{"formula": "silver hafnium titanium oxide (Ag2HfTiO5)", "sg": "#2", "xc": "r²SCAN", "average volume per atom [A^3/atom]": 13.4}